Calculated properties

Compound & Functional & Remark & ΔE_seg (reference: same defect in bulk WSi2, negative = segregation favored) [eV] \\
\hline
diffusion of the pair of substitutional Ti and a vacancy on Si sites along the (114)[1-10] symmetric tilt grain boundary in C11b WSi2 & DFT (PBEsol) & not checked against measurements & -2.83 \\